| Compound | Symmetry | Case | Theory | Remark | Result | measured |
|---|---|---|---|---|---|---|
| NbWTi2O8 | Immm, No. 71 | +1.5% uniaxial deformation along [100] | DFT (LDA) | - | D(E) averaged from about 0.4 eV below to about 0.4 eV above E_F 0.522 states/eV per atom; strain energy 2.061 meV per atom; longitudinal stress in uniaxial tension (+) or compression (−) 4.221 GPa | - |
| HfTaSi3Ge | Cm, No. 8 | - | DFT-PBEsol | - | D(E) averaged from about 0.4 eV below to about 0.4 eV above E_F 0.403 states/eV per atom | - |
| TiIr3O8 | C2/m, No. 12 | - | PBEsol+U | - | D(E) averaged from about 0.4 eV below to about 0.4 eV above E_F 0.424 states/eV per atom | - |
| PdNi7Ge7Si | Pm, No. 6 | - | DFT-PBEsol | - | D(E) averaged from about 0.4 eV below to about 0.4 eV above E_F 0.348 states/eV per atom | - |
| MnFeAs | P4/nmm, No. 129 | biaxially strained by +1% in the (001) plane | DFT-PBEsol | - | D(E) averaged from about 0.4 eV below to about 0.4 eV above E_F 0.746 states/eV per atom; highest spin moment of any atom 3.024 μ_B; strain energy 2.213 meV per atom; average in-plane stress (σ_xx + σ_yy)/2 (tensile > 0) 2.282 GPa | unstrained MnFeAs (tetragonal, P4/nmm): ordered moment 3.6 μB (for Mn, 290 K) |
| Ni7AuIn4 | P-6m2 | at 4 GPa | DFT-PBE | - | D(E) averaged from about 0.4 eV below to about 0.4 eV above E_F 0.663 states/eV per atom | - |
| ZrW3S8 | Pmm2 | - | GFN1-xTB (tight binding) | doubtful: it relaxed to a cell whose proportions differ from the given one's by over 8% | D(E) averaged from about 0.4 eV below to about 0.4 eV above E_F 0.279 states/eV per atom; shear modulus (VRH average) 27.44 GPa; Young's modulus E in the Hill approximation 71.25 GPa; VRH Poisson's ratio 0.298 | - |
| Cr6AlSiC4 | P-6m2, No. 187 | - | DFT-PBE | - | D(E) averaged from about 0.4 eV below to about 0.4 eV above E_F 0.961 states/eV per atom; spin polarization P close to the Fermi level 25.84 %; highest spin moment of any atom 1.244 μ_B | - |
| TaSbS5 | P2/m, No. 10 | - | DFT-PBE | - | D(E) averaged from about 0.4 eV below to about 0.4 eV above E_F 0.299 states/eV per atom | - |
| nickel antimonide sulfide | P2_13, No. 198 | biaxially strained by +1.6% in the (001) plane | DFT-PBE | - | D(E) averaged from about 0.4 eV below to about 0.4 eV above E_F 0.457 states/eV per atom | - |
| TiMo2SnS8 | C2/m, No. 12 | +2.25% uniaxial deformation along [100] | DFT-PBEsol | - | D(E) averaged from about 0.4 eV below to about 0.4 eV above E_F 0.482 states/eV per atom; strain energy 2.364 meV per atom; longitudinal stress in uniaxial tension (+) or compression (−) 1.735 GPa | - |
| Nb2MoO6 | P4_2/mnm, No. 136 | - | DFT-PBEsol | - | D(E) averaged from about 0.4 eV below to about 0.4 eV above E_F 0.397 states/eV per atom | - |
| tungsten(IV) telluride | Pmn2_1, No. 31 | -1% uniaxial deformation along [010] | PBE+D3(BJ) | - | D(E) averaged from about 0.4 eV below to about 0.4 eV above E_F 0.279 states/eV per atom; strain energy 1.195 meV per atom; longitudinal stress in uniaxial tension (+) or compression (−) -1.545 GPa | - |
| FeTe | Cmcm | - | DFT (r2SCAN) | not the ground state | D(E) averaged from about 0.4 eV below to about 0.4 eV above E_F 0.749 states/eV per atom; highest spin moment of any atom 2.391 μ_B | FeTe (P4/nmm): ordered moment 2.3 μB (for Fe, approximate) |
| Pb3SnC2 | P-3m1, No. 164 | - | rSCAN | - | D(E) averaged from about 0.4 eV below to about 0.4 eV above E_F 0.390 states/eV per atom | - |
| Al2Ir | P4/mmm, No. 123 | - | WC | - | D(E) averaged from about 0.4 eV below to about 0.4 eV above E_F 0.334 states/eV per atom | - |
| HfWGeSiO8 | P-1, No. 2 | at the lattice parameters of HfPbGeSiO8 | DFT (LDA) | - | D(E) averaged from about 0.4 eV below to about 0.4 eV above E_F 0.227 states/eV per atom | - |
| Ti3V2Ge3 | P63/mcm | -0.8% uniaxial strain along [0001] | DFT (r2SCAN) | - | D(E) averaged from about 0.4 eV below to about 0.4 eV above E_F 0.666 states/eV per atom; strain energy 1.101 meV per atom; longitudinal stress in uniaxial tension (+) or compression (−) -2.792 GPa | - |
| Mo3ReS5Se3 | P3m1, No. 156 | biaxially strained by +1.6% in the (0001) plane | DFT-PBE | doubtful | D(E) averaged from about 0.4 eV below to about 0.4 eV above E_F 0.240 states/eV per atom; spin polarization P close to the Fermi level 15.89 % | - |
| SnPbGeSi | Pmm2 | +3% biaxial strain in the (001) plane, other dimensions held | SCAN | - | D(E) averaged from about 0.4 eV below to about 0.4 eV above E_F 0.104 states/eV per atom | - |
| Ti3Nb2VN6 | Amm2, No. 38 | biaxially strained by -1.5% in the (001) plane | DFT-PBE | - | D(E) averaged from about 0.4 eV below to about 0.4 eV above E_F 0.462 states/eV per atom; strain energy 9.273 meV per atom; average in-plane stress (σ_xx + σ_yy)/2 (tensile > 0) -10.13 GPa | - |
| Cr3SiO8 | Pmmm, No. 47 | +1.6% uniaxial deformation along [001] | DFT-PBEsol | - | D(E) averaged from about 0.4 eV below to about 0.4 eV above E_F 0.335 states/eV per atom; spin polarization P close to the Fermi level 98.16 %; highest spin moment of any atom 2.120 μ_B | - |
| Ta2Nb2S5Te3 | Cm, No. 8 | - | PBE+D3(BJ) | doubtful | D(E) averaged from about 0.4 eV below to about 0.4 eV above E_F 0.726 states/eV per atom | - |
| W2Re2S5Se3 | P3m1, No. 156 | - | SCAN | - | D(E) averaged from about 0.4 eV below to about 0.4 eV above E_F 0.350 states/eV per atom | - |
| PtNi6CuAl8 | Pmmm, No. 47 | -0.5% uniaxial deformation along [001] | DFT (LDA) | - | D(E) averaged from about 0.4 eV below to about 0.4 eV above E_F 0.341 states/eV per atom; strain energy 0.041 meV per atom; longitudinal stress in uniaxial tension (+) or compression (−) -0.340 GPa | - |
| W5MoN6 | Pmm2 | +1.5% shear strain between [010] and [001] | DFT-PBE | - | D(E) averaged from about 0.4 eV below to about 0.4 eV above E_F 0.491 states/eV per atom; strain energy 0.567 meV per atom; shear component of the stress tensor 1.214 GPa | - |
| WVS3Se | P3m1, No. 156 | - | DFT (LDA) | - | D(E) averaged from about 0.4 eV below to about 0.4 eV above E_F 0.352 states/eV per atom; spin polarization P close to the Fermi level -8.51 %; highest spin moment of any atom 0.690 μ_B | - |
| Nb3VO8 | Cmmm, No. 65 | -2% uniaxial deformation along [010] | DFT (r2SCAN) | not the ground state | D(E) averaged from about 0.4 eV below to about 0.4 eV above E_F 0.290 states/eV per atom; spin polarization P close to the Fermi level 66.17 %; strain energy 5.826 meV per atom; longitudinal stress in uniaxial tension (+) or compression (−) -8.126 GPa | - |
| HfTi2VO8 | P2, No. 3 | -2% uniaxial deformation along [010] | DFT-PBE | doubtful | D(E) averaged from about 0.4 eV below to about 0.4 eV above E_F 0.258 states/eV per atom; spin polarization P close to the Fermi level 92.60 % | - |
| HfZrMo2O8 | C222, No. 21 | - | BLYP | - | D(E) averaged from about 0.4 eV below to about 0.4 eV above E_F 0.360 states/eV per atom; spin polarization P close to the Fermi level 71.71 %; highest spin moment of any atom 0.964 μ_B | - |
| Ru11Pt | Pmm2 | +1.5% uniaxial strain along [100], other dimensions held | DFT-PBE | - | D(E) averaged from about 0.4 eV below to about 0.4 eV above E_F 0.929 states/eV per atom; strain energy 4.795 meV per atom; longitudinal stress in uniaxial tension (+) or compression (−) 7.557 GPa | - |
| VMoSe3Te | P3m1, No. 156 | - | PBE+D3(BJ) | - | D(E) averaged from about 0.4 eV below to about 0.4 eV above E_F 0.331 states/eV per atom; spin polarization P close to the Fermi level -24.28 %; highest spin moment of any atom 0.847 μ_B | - |